SrCaCu2As2 (P-3m1) / GGA-PBEsol / average DOS within approximately ±0.2 eV of the Fermi level 0.125 states/eV per atom / shear modulus (VRH average) 46.59 GPa / polycrystalline Young's modulus (Hill) 113.8 GPa / elastic modulus C11 166.3 GPa / elastic modulus C12 44.09 GPa / elastic modulus C13 34.91 GPa
LuSi (Cmcm) / HSE / average DOS within approximately ±0.2 eV of the Fermi level 0.361 states/eV per atom / mean Fermi velocity ⟨vF⟩ 6.251 10⁵ m/s
V3Ag (Cmmm) / SCAN / average DOS within approximately ±0.2 eV of the Fermi level 1.048 states/eV per atom / mean Fermi velocity ⟨vF⟩ 2.858 10⁵ m/s
Zr3STe5 (P3m1) / SCAN+rVV10 / average DOS within approximately ±0.2 eV of the Fermi level 0.214 states/eV per atom
CdLa2 (Cmcm) / HSE / average DOS within approximately ±0.2 eV of the Fermi level 0.909 states/eV per atom
Cu2HgSnSe3Te (Cm) / MS-PBEl / average DOS within approximately ±0.2 eV of the Fermi level 0.072 states/eV per atom
W3MoC4 (P-6m2) / GGA-PBEsol / average DOS within approximately ±0.2 eV of the Fermi level 0.164 states/eV per atom / shear modulus (VRH average) 288.1 GPa / polycrystalline Young's modulus (Hill) 697.2 GPa / elastic modulus C11 718.5 GPa / elastic modulus C12 234.7 GPa / elastic modulus C13 187.8 GPa
A7 Sb, +1% biaxial strain in the (11-20) plane, other dimensions held / PBEsol+SOC (remark: doubtful: the k-mesh, or the interpolation on it, may be too coarse) / average DOS within approximately ±0.2 eV of the Fermi level 0.064 states/eV per atom
HfCuSi2 (P4/nmm), +2.4% biaxial strain in the (001) plane, other dimensions held / WC / average DOS within approximately ±0.2 eV of the Fermi level 0.415 states/eV per atom
Hf2TiSe3Te3 (P3m1), at 1.5 GPa / r²SCAN+D3(BJ) / average DOS within approximately ±0.2 eV of the Fermi level 0.237 states/eV per atom
NbVB8 (C2/m), at 12 GPa / LDA / average DOS within approximately ±0.2 eV of the Fermi level 0.303 states/eV per atom
monoclinic WP2, +3% uniaxial strain along [100] / GGA-PBEsol / average DOS within approximately ±0.2 eV of the Fermi level 0.309 states/eV per atom / E(ε) − E(0) 15.37 meV/atom / uniaxial normal stress (compression negative) 10.97 GPa
CuAl7 (Pmmm), on the lattice of AgAl7 / GGA-PBEsol / average DOS within approximately ±0.2 eV of the Fermi level 0.401 states/eV per atom
CaSb2 (Cmcm) / LDA (remark: doubtful) / average DOS within approximately ±0.2 eV of the Fermi level 0.323 states/eV per atom
GaAlNAs (R3m), +3.6% shear strain between [0001] and [11-20] / MS-B86bl / average DOS within approximately ±0.2 eV of the Fermi level 0.144 states/eV per atom / E(ε) − E(0) 2.508 meV/atom / shear stress component 1.454 GPa
LaCd2 (Fd-3m) / r²SCAN+SOC / average DOS within approximately ±0.2 eV of the Fermi level 0.590 states/eV per atom
CdTe (P6_3/mmc) / GGA-PBEsol / average DOS within approximately ±0.2 eV of the Fermi level 0.245 states/eV per atom / mean Fermi velocity ⟨vF⟩ 4.881 10⁵ m/s / shear modulus (VRH average) 11.24 GPa / polycrystalline Young's modulus (Hill) 31.60 GPa / elastic modulus C11 68.90 GPa / elastic modulus C12 49.11 GPa [experiment: CdTe (F-43m): shear modulus = 13.9 GPa (polycrystal), Young's modulus = 38 GPa (polycrystal, 298 K)]
Sc2BiO2 (I4/mmm), on the lattice of Y2BiO2 / GGA-PBEsol / average DOS within approximately ±0.2 eV of the Fermi level 0.153 states/eV per atom
NbMoS3Se (P3m1), +1.5% uniaxial strain along [11-20] / HSE06+D3(BJ) / average DOS within approximately ±0.2 eV of the Fermi level 0.368 states/eV per atom / E(ε) − E(0) 2.460 meV/atom / uniaxial normal stress (compression negative) 2.862 GPa
LuPd2Sn (Fm-3m), +2.25% shear strain between [001] and [110] / HSE / average DOS within approximately ±0.2 eV of the Fermi level 0.341 states/eV per atom / mean Fermi velocity ⟨vF⟩ 7.303 10⁵ m/s / E(ε) − E(0) 0.818 meV/atom / shear stress component 0.826 GPa
Hf3NbC4 (Pm-3m) / LDA / average DOS within approximately ±0.2 eV of the Fermi level 0.202 states/eV per atom
Ir3PtSi4 (P4/mmm) / r²SCAN / average DOS within approximately ±0.2 eV of the Fermi level 0.509 states/eV per atom
CrB-type HfAl (Cmcm) / r²SCAN+rVV10 / average DOS within approximately ±0.2 eV of the Fermi level 0.511 states/eV per atom / mean Fermi velocity ⟨vF⟩ 5.261 10⁵ m/s
V (Pm-3n) / r²SCAN+SOC / average DOS within approximately ±0.2 eV of the Fermi level 1.111 states/eV per atom